Calculations on orthorhombic BaLaPd6Au4 [Immm, no. 71] with DFT (r2SCAN) yield a bulk modulus of 119 GPa. With SevenNet-l3i5 (machine-learned potential), we obtain for orthorhombic TiNbTaC3 [Imm2, no. 44] a bulk modulus of 299 GPa. Calculations on cubic Mo6SnPt [Pm-3, no. 200] with PET-OMAD-S (machine-learned potential) yield a bulk modulus of 247 GPa. Calculations on cubic PdSn2 [Fm-3m, no. 225] with PET-OMAD-S (machine-learned potential) yield a bulk modulus of 87 GPa. With MACE-MPA-0 (machine-learned potential), we obtain for monoclinic Ca2HfZrP4 [P2/m, no. 10] a bulk modulus of 78 GPa. Calculations on cubic WPdNi4 [F-43m, no. 216] with HSE12 yield a bulk modulus of 268 GPa. With DFT-PBEsol, we obtain for Sc2AlInO6 [P21/c] a bulk modulus of 185 GPa. Calculations on cubic Ti4Pt4SiGe3 [P-43m, no. 215] with PET-OMAD-S (machine-learned potential) yield a bulk modulus of 159 GPa. Calculations on monoclinic TlInTi2O7 [C2, no. 5] with DFT-PBEsol yield a bulk modulus of 123 GPa. With DFT (r2SCAN), we obtain for TiPt2 [Cmcm] a bulk modulus of 219 GPa. Calculations on tetragonal ScHfTi2P2 [I4mm, no. 107] with DFT-PBEsol yield a bulk modulus of 146 GPa. With MACE-MPA-0 (machine-learned potential), we obtain for TaAsO5 [P4/nmm] a bulk modulus of 110 GPa. With DFT-PBEsol, we obtain for Ga4BP5 [I-4m2] a bulk modulus of 96 GPa. Calculations on cubic BaSrAuBi [F-43m, no. 216] with DFT-PBEsol yield a bulk modulus of 38 GPa. Calculations on tetragonal FeMnNi [I4mm, no. 107] with MACE-MPA-0 (machine-learned potential) yield a bulk modulus of 112 GPa. Calculations on orthorhombic HfTaGa [Ima2, no. 46] with DFT-PBEsol yield a bulk modulus of 165 GPa. Calculations on trigonal TiAs2O6Cl2 [P-3, no. 147] with SevenNet-0+D3(BJ) (machine-learned potential) yield a bulk modulus of 13 GPa. Calculations on cubic Ir7In [Fm-3m, no. 225] with PET-OMat-S (machine-learned potential) yield a bulk modulus of 290 GPa. Calculations on cubic Sr2ScAuO6 [Fm-3m, no. 225] with DFT-PBEsol yield a bulk modulus of 157 GPa. With MACE-MPA-0 (machine-learned potential), we obtain for Ga4AlSb5 [Imm2] a bulk modulus of 50 GPa. With Stillinger-Weber (force field), we obtain for rhombohedral Zn5Se2Te3 [R3m, no. 160] a bulk modulus of 70 GPa. Calculations on rhombohedral NbGaCl6 [R-3, no. 148] with DFT-PBEsol yield a bulk modulus of 10 GPa. Calculations on tetragonal TaNiCuSi2 [I-4m2, no. 119] with DFT-PBEsol yield a bulk modulus of 203 GPa. With SevenNet-l3i5 (machine-learned potential), we obtain for orthorhombic VPd3Au2 [Cmmm, no. 65] (remark: not the ground state) a bulk modulus of 142 GPa.